Calculations on an O vacancy near the interface of Al2O3 on Si(001) (6.7 Å into the amorphous Al2O3 from interface 2, the lower (001) face of Si against Al2O3, at a site bonded to 3 Al) with HISS (remark: one site in one model; a lower structure may be missing; the same calculation in HSE06 missed its lab check) yield a defect effective U parameter centered on charge state +1 of 0.19 eV.
With DFT-r2SCAN, we obtain for an O atom (bonded to 1 In, 1 Ga and 2 Zn; to 2 In, 1 Ga and 1 Zn without the defect; 2.57 Å from the defect) at interstitial H (charge -1; as H on metal; nearest metals Ga at 1.8 Å, In at 1.9 Å, Ga at 2.6 Å, In at 2.8 Å and Zn at 3.5 Å) in amorphous InGaZnO$_{4}$ quenched at 3 K/ps (remark: such values missed their lab check; a learned potential made the glass; usually not the lowest form at this charge; includes a lasting rearrangement of the glass; the sign means little, as η is near 1) a NQCC C_Q for ¹⁷O of -3.07 MHz and an EFG asymmetry parameter η of 0.99.